Calculated properties

* orthorhombic ordered KAuSe1.5S0.5 (space group Amm2): DFT-HSE06 mean electron effective mass 0.63 electron masses
* tetragonal InBiV2O8 (space group I-4m2): DFT-r2SCAN mean electron effective mass 2.88 electron masses
* cubic KSrP (space group F-43m): WC mean electron effective mass 0.22 electron masses
* hexagonal LiSr2AgP2 (space group P-6m2): DFT-HSE06 mean electron effective mass 0.40 electron masses